First-principles data

Within PBEsol + Landauer transport, O at the asymmetric 61.9° grain boundary (1 -5 5)/(-7 -1 1) (Σ17) in bcc Mo (lowest-energy configuration found, 5.64 solute atoms/nm²) (remark: the same calculation in r2SCAN missed its lab check on pure metals' clean boundaries; a lower structure may exist) is found to have an excess specific resistance relative to the clean boundary of 0.408 fΩ m², a RA product of 1.31 fΩ m², an average reflection probability R for electrons incident from the (1 $\bar{5}$ 5) grain of 60.9 %, an average reflection probability R for electrons incident from the ($\bar{7}$ $\bar{1}$ 1) grain of 62.9 % and a ballistic Landauer conductance per unit area of 0.4737 ×10¹⁵ S/m².